Simulation summary

At the DFT-r2SCAN level, a Zn atom (bonded to 4 O; 3.63 Å from the defect) at interstitial H (charge -1; as H on metal; nearest metals Ga at 1.6 Å, Ga at 2.3 Å, Zn at 2.6 Å, Zn at 3.1 Å and Zn at 3.3 Å) in amorphous indium gallium zinc oxide with an atomic ratio of In:Ga:Zn = 1:3:6 (remark: not checked against measurements; a learned potential made the glass; usually not the lowest form at this charge; without the cell's charged background, about 0.2 eV higher per unit of positive charge; with the core hole its sign may differ) shows an initial-state Zn 1s core-level binding energy shift relative to the Zn average in the defect-free film of -0.67 eV and a change in the atom's initial-state Zn 1s binding energy on introducing the defect of -0.15 eV.
At the DFT-r2SCAN level, a Zn atom (bonded to 4 O; 3.58 Å from the defect) at interstitial H (charge +1; as a hydroxyl; nearest metals Ga at 2.5 Å, Zn at 2.5 Å, Ga at 2.7 Å, Ga at 3.4 Å and In at 3.4 Å) in InGaZnO4 quenched into the amorphous state at 270 K ps⁻¹ (remark: not checked against measurements; a learned potential made the glass; without the cell's charged background, about 0.2 eV higher per unit of positive charge; with the core hole its sign may differ) shows an initial-state Zn 1s core-level binding energy shift relative to the Zn average in the defect-free film of 0.07 eV and a change in the atom's initial-state Zn 1s binding energy on introducing the defect of 0.12 eV.
According to DFT-r2SCAN, a Zn atom (bonded to 2 O and 1 H; to 3 O without the defect; 1.75 Å from the defect) at an O vacancy holding one H (charge -1; as H on metal; the missing O was bonded to 4 Zn; nearest metals Zn at 1.8 Å, Zn at 1.8 Å, Zn at 2.2 Å, Zn at 2.7 Å and Zn at 3.3 Å) in amorphous Ga-Zn mixed oxide with a molar Ga-to-Zn ratio of 1:5 (remark: not checked against measurements; a learned potential made the glass; metals trap two of the electrons, and in HSE06 such forms are almost never as stable as charge +1; without the cell's charged background, about 0.2 eV higher per unit of positive charge; with the core hole its sign may differ) has an initial-state Zn 1s core-level binding energy shift relative to the Zn average in the defect-free film of 1.46 eV and a change in the atom's initial-state Zn 1s binding energy on introducing the defect of 0.96 eV.
At the DFT-r2SCAN level, a Zn atom (bonded to 5 O; 3.51 Å from the defect) at an O vacancy (charge +2; the missing O was bonded to 2 In and 2 Zn; nearest metals Zn at 2.0 Å, In at 2.4 Å, In at 2.4 Å, Zn at 3.0 Å and Ga at 3.4 Å) in amorphous indium gallium zinc oxide with an atomic ratio of In:Ga:Zn = 1:1:2 (remark: not checked against measurements; a learned potential made the glass; includes a lasting rearrangement of the glass; without the cell's charged background, about 0.2 eV higher per unit of positive charge; with the core hole its sign may differ) shows an initial-state Zn 1s core-level binding energy shift relative to the Zn average in the defect-free film of 0.01 eV and a change in the atom's initial-state Zn 1s binding energy on introducing the defect of 0.27 eV.
At the DFT-r2SCAN level, a Zn atom (bonded to 4 O; 3.72 Å from the defect) at interstitial H (charge -1; as a hydroxyl; nearest metals In at 2.7 Å, In at 2.7 Å, In at 2.9 Å, In at 3.1 Å and Zn at 3.1 Å) in amorphous In-Zn mixed oxide with a molar In-to-Zn ratio of 1:1 (remark: not checked against measurements; a learned potential made the glass; it may ionize in a larger cell; metals trap two of the electrons, and in HSE06 such forms are almost never as stable as charge +1; includes a lasting rearrangement of the glass; without the cell's charged background, about 0.2 eV higher per unit of positive charge; with the core hole its sign may differ) shows an initial-state Zn 1s core-level binding energy shift relative to the Zn average in the defect-free film of 0.20 eV and a change in the atom's initial-state Zn 1s binding energy on introducing the defect of 0.03 eV.
According to DFT-r2SCAN, a Zn atom (bonded to 4 O; 3.89 Å from the defect) at an O vacancy holding one H (charge -1; as H on metal; the missing O was bonded to 4 Zn; nearest metals Zn at 1.1 Å, Zn at 1.6 Å, Zn at 2.2 Å, Zn at 3.2 Å and Zn at 3.3 Å) in amorphous indium gallium zinc oxide with an atomic ratio of In:Ga:Zn = 1:1:4 (remark: not checked against measurements; a learned potential made the glass; metals trap two of the electrons, and in HSE06 such forms are almost never as stable as charge +1; includes a lasting rearrangement of the glass; without the cell's charged background, about 0.2 eV higher per unit of positive charge; with the core hole its sign may differ) has an initial-state Zn 1s core-level binding energy shift relative to the Zn average in the defect-free film of -0.08 eV and a change in the atom's initial-state Zn 1s binding energy on introducing the defect of 0.04 eV.
According to DFT-r2SCAN, a Zn atom (bonded to 4 O; 3.17 Å from the defect) at interstitial H (charge +1; as a hydroxyl; nearest metals Zn at 2.4 Å, In at 2.5 Å, Zn at 2.6 Å, In at 2.7 Å and Ga at 3.0 Å) in amorphous indium gallium zinc oxide with an atomic ratio of In:Ga:Zn = 4:2:3 (remark: not checked against measurements; a learned potential made the glass; without the cell's charged background, about 0.2 eV higher per unit of positive charge; with the core hole its sign may differ) has an initial-state Zn 1s core-level binding energy shift relative to the Zn average in the defect-free film of -0.29 eV and a change in the atom's initial-state Zn 1s binding energy on introducing the defect of 0.18 eV.
At the DFT-r2SCAN level, a Zn atom (neighbours O at 1.81, 1.86 and 1.98 Å; nearest metal Zn at 2.86 Å; 2.28 Å from the defect) at an O vacancy (charge +2; the missing O was bonded to 1 In and 3 Zn; nearest metals Zn at 2.0 Å, Zn at 2.0 Å, Zn at 2.3 Å, In at 2.7 Å and In at 3.3 Å) in amorphous In-Zn mixed oxide with a molar In-to-Zn ratio of 2:1 (remark: not checked against measurements; a learned potential made the glass; without the cell's charged background, about 0.2 eV higher per unit of positive charge; with the core hole its sign may differ) shows an initial-state Zn 1s core-level binding energy shift relative to the Zn average in the defect-free film of 1.10 eV and a change in the atom's initial-state Zn 1s binding energy on introducing the defect of 1.19 eV.
At the DFT-r2SCAN level, a Zn atom (neighbours O at 1.96, 1.97, 2.01 and 2.05 Å; nearest metal Ga at 2.91 Å; 2.12 Å from the defect) at an O vacancy (charge +2; the missing O was bonded to 2 In and 2 Zn; nearest metals Zn at 1.8 Å, Zn at 2.1 Å, In at 2.3 Å, In at 2.7 Å and Ga at 3.3 Å) in amorphous indium gallium zinc oxide with an atomic ratio of In:Ga:Zn = 2:1:1 (remark: not checked against measurements; a learned potential made the glass; includes a lasting rearrangement of the glass; without the cell's charged background, about 0.2 eV higher per unit of positive charge; with the core hole its sign may differ) shows an initial-state Zn 1s core-level binding energy shift relative to the Zn average in the defect-free film of 0.17 eV and a change in the atom's initial-state Zn 1s binding energy on introducing the defect of 0.27 eV.
According to DFT-r2SCAN, a Zn atom (bonded to 5 O; 2.30 Å from the defect) at interstitial H (charge +1; as a hydroxyl; nearest metals Zn at 2.3 Å, In at 2.6 Å, In at 2.7 Å, In at 2.8 Å and In at 2.9 Å) in amorphous In-Ga-Zn oxide (In:Ga:Zn = 5:1:3) (remark: not checked against measurements; a learned potential made the glass; without the cell's charged background, about 0.2 eV higher per unit of positive charge; with the core hole its sign may differ) has an initial-state Zn 1s core-level binding energy shift relative to the Zn average in the defect-free film of -0.23 eV and a change in the atom's initial-state Zn 1s binding energy on introducing the defect of 0.19 eV.
According to DFT-r2SCAN, a Zn atom (bonded to 4 O; 2.92 Å from the defect) at an O vacancy (charge +2; the missing O was bonded to 4 Zn; nearest metals Zn at 1.7 Å, Zn at 2.1 Å, Zn at 2.9 Å, Zn at 2.9 Å and Zn at 3.0 Å) in amorphous In-Zn mixed oxide with a molar In-to-Zn ratio of 1:5 (remark: not checked against measurements; a learned potential made the glass; without the cell's charged background, about 0.2 eV higher per unit of positive charge; with the core hole its sign may differ) has an initial-state Zn 1s core-level binding energy shift relative to the Zn average in the defect-free film of 0.20 eV and a change in the atom's initial-state Zn 1s binding energy on introducing the defect of 0.26 eV.
According to DFT-r2SCAN, a Zn atom (bonded to 4 O; 3.96 Å from the defect) at an O vacancy holding one H (charge -1; as H on metal; the missing O was bonded to 2 Ga and 1 Zn; nearest metals Ga at 1.6 Å, Ga at 1.7 Å, Zn at 2.1 Å, Zn at 2.6 Å and Zn at 3.5 Å) in amorphous Ga-Zn oxide (Ga:Zn = 1:2) (remark: not checked against measurements; a learned potential made the glass; metals trap two of the electrons, and in HSE06 such forms are almost never as stable as charge +1; without the cell's charged background, about 0.2 eV higher per unit of positive charge; with the core hole its sign may differ) has an initial-state Zn 1s core-level binding energy shift relative to the Zn average in the defect-free film of 0.02 eV and a change in the atom's initial-state Zn 1s binding energy on introducing the defect of -0.20 eV.